Calculations on gaseous CF2ClBr (name: bromochlorodifluoromethane) with G0W0@ωB97X-D3(BJ)//ωB97X-D3(BJ) (remark: not checked against measurements) yield a binding energy of occupied level 9 (counted from the highest, with levels of like energy grouped) of 20.4 eV, a binding energy of occupied level 10 (counted from the highest, with levels of like energy grouped) of 22.8 eV, a binding energy of occupied level 11 (counted from the highest, with levels of like energy grouped) of 26.0 eV, a binding energy of occupied level 12 (counted from the highest, with levels of like energy grouped) of 27.9 eV, a binding energy of occupied level 13 (counted from the highest, with levels of like energy grouped) of 38.8 eV and a binding energy of occupied level 14 (counted from the highest, with levels of like energy grouped) of 40.8 eV.

Calculations on gaseous tBuBr (name: tert-butyl bromide) with G0W0@ωB97X-D3(BJ)//ωB97X-D3(BJ) (remark: not checked against measurements) yield a binding energy of occupied level 9 (counted from the highest, with levels of like energy grouped) of 22.8 eV, a binding energy of occupied level 10 (counted from the highest, with levels of like energy grouped) of 23.5 eV and a binding energy of occupied level 11 (counted from the highest, with levels of like energy grouped) of 26.5 eV.